Simulation summary

1. W self-diffusion along the Σ9 (221)[1-10] symmetric tilt grain boundary in bcc W: RPBE (remark: the same calculation in r2SCAN missed its lab check) formation energy of a W vacancy, E_f^vac 0.75 eV